Computed values

## Cu2Ga2SSe3 [C2]
RPBE results
remark: doubtful: it includes the strain energy of another functional's geometry
energy of formation: -0.46 eV per atom

## AsGa2P [No. 31]
GFN1-xTB (tight binding) results
volume: 23.2 Å³ per atom

## CoRh [No. 166]
PW91 results
volume: 12.8 Å³ per atom

## lutetium nickel borocarbide [No. 139]
r2SCAN results
density of states within about 0.2 eV of the Fermi level: 0.475 states/eV per atom